Calculated properties

1. HInO2(100) slab [Pmn2_1], 9.8 Å thick layer: revPBE+D3(BJ) IP 6.37 eV
2. YVS6 [Pm]: LDA density of states N(E) averaged over approximately EF ± 0.2 eV 0.305 states/eV per atom
3. NaAlGe [P4/nmm], neutral Ge vacancy, 24-atom cell, from the pure elements: r2SCAN (remark: doubtful: it includes the strain energy of another functional's geometry) formation enthalpy 1.83 eV
4. Ti2TaNbSi8 [Cm], neutral missing Si atom (site 4 of 6), 24-atom simulation cell, with respect to the elemental phases: vdW-DF2 (remark: doubtful: it includes the strain energy of another functional's geometry) formation enthalpy -0.96 eV
5. tantalum hemicarbide, (10-10) film, approx. thickness 11 Å, Nb instead of the outermost Ta: PBEsol theoretical VBM–CBM gap 0.00 eV
6. Hf2Al3 [Fdd2], (100) surface, 7.1 Å film: PBEsol surface energy per unit area 1.95 J m-2
7. B2 TaW: PBEsol D_calc 18.32 g cm⁻³, ⟨dNN⟩ 2.779 Å, mean nearest-neighbour (NN) distance of tungsten for a coordination number of 8 2.779 Å, mean nearest-neighbour (NN) distance of tantalum for a coordination number of 8 2.779 Å
8. Sc2InAlO6 [R3], neutral missing In atom, periodic cell with 40 atoms: r2SCAN average outward relaxation of the first-neighbor shell around the defect 0.170 Å, largest displacement magnitude among host-lattice atoms 0.368 Å
9. FeCoSn2 [P6/mmm]: MACE-MPA-0 (machine-learned potential) mean atomic volume 17.4 A^3/atom
10. CrGeTe2 [P-3m1]: PET-OMat-S (machine-learned potential) lowest q = 0 optical phonon frequency ν_opt (minus sign if imaginary) 50.14 1/cm
11. face-centered cubic cobalt(110) slab, 7.5 Å thick layer: r2SCAN (remark: doubtful: it includes the strain energy of another functional's geometry) surface energy per unit area 2.77 J m-2; vs measured: Co (Fm-3m): mean surface energy 2.282 J/m² (high temperature, near melting point)
12. tin monoselenide, (110) film, approx. thickness 11 Å, S instead of the outermost Se: LDA (remark: doubtful: the k-mesh, or the interpolation on it, may be too coarse) vacuum work function 4.32 eV
13. SnSiO4 [Pmn21], (100) surface, 5.9 Å film: PET-MAD-S 1.6 (machine-learned potential) surface energy per unit area 0.87 J m-2
14. CoCu [P-6m2]: MEAM (force field) Voigt–Reuss–Hill shear modulus 63.61 GPa, VRH-averaged elastic modulus E 172.3 GPa, C11 297.4 GPa, C12 152.4 GPa, C13 146.6 GPa, C33 287.8 GPa
15. Zr2TiPtSi4 [Pm], neutral Pt antisite on the Si site (next to 2 Pt, 3 Si, 1 Ti and 4 Zr), 32-atom simulation cell, with respect to the elemental phases: PBE formation enthalpy -0.69 eV
16. Al2NP [P3m1], Si on the P site, 1/9 substitution: PBEsol unit-cell edge length a 3.429 Å, unit-cell edge length c 5.869 Å, average nearest-neighbor distance at the 4-coordinate dopant site 2.349 Å, change in average atomic volume -0.015 %